Within hybrid DFT (HSE06), ZnBeO<sub>2</sub> (space group I-42d, no. 122) (temperature: 300) is found to have a lattice thermal conductivity along c at 300 K by the Boltzmann equation in HSE06 of 23.79 W/(m K).

Within DFT (r2SCAN), Sn2MoS2 (space group Amm2) is found to have a spin polarisation of the current, negative for the minority spin of 0.00 %, a lowest plasma frequency of any direction of 1.31 eV, a highest plasma frequency of any direction of 8.01 eV, a resistivity times mean free path of 14.2 10⁻¹⁶ Ω m², a resistivity times mean free path, along the best axis of 9.7 10⁻¹⁶ Ω m² and a resistivity times mean free path, along the worst axis of 128.6 10⁻¹⁶ Ω m².

K<sub>2</sub>FeO<sub>3</sub> (space group Pbcn, no. 60) was studied in harmonic phonons (r2SCAN+U, with PBEsol+U's Born charges), where its lowest optical phonon at Γ (negative if imaginary) by r2SCAN+U equals 50 cm⁻¹, its highest phonon at Γ without the LO shift by r2SCAN+U equals 682 cm⁻¹, its lowest phonon among the waves that double the cell (negative if imaginary) by r2SCAN+U equals 18 cm⁻¹ and its top of the phonon spectrum by r2SCAN+U equals 693 cm⁻¹.

Within DFT (r2SCAN), the BaBiSe<sub>3</sub> (001) surface (space group P2<sub>1</sub>2<sub>1</sub>2<sub>1</sub>, no. 19) is found to have an ionization energy of 5.1 eV.